Simulation summary

Within harmonic transition-state theory on RPBE//rev-vdW-DF2, the reaction Ta((CH3)3CN)(N(CH3)2)(NH2)* → Ta((CH3)3CN)(N(CH3)2)(NH)* + H* on N-terminated ε-TaN(10-11) is found to have a log10(k_1/s⁻¹), forward step, T = 200 °C of 6.3, a log10(k_1/s⁻¹), forward step, T = 300 °C of 7.5, a log10(k_1/s⁻¹), forward step, T = 400 °C of 8.4 and a common logarithm of the rate constant of the back reaction in s⁻¹ per site, at 300 °C and unit coverages of -4.3. The reaction Si-N + NH3 → Si-NH2 + H-N of one molecule with one Si-N bond in hydrogenated amorphous silicon nitride (SiN:H) with 20% H (modelled as Si44N62H26) (at one 1.78 Å bond picked for a low transition state, with the attacked Si bonded to 1 H and 3 N, and the leaving N to 3 Si at angles of 107° and 120° to the bond) was studied in r2SCAN+rVV10 (remark: barely checked against measurements; the glass is a bond-switching model; probably about 0.2 eV too low, to judge by coupled cluster on molecules), where its transition-state energy relative to the gas-phase molecule and pristine glass equals 0.38 eV and its energy barrier relative to the most stable pre-reaction complex at the bond equals 0.11 eV.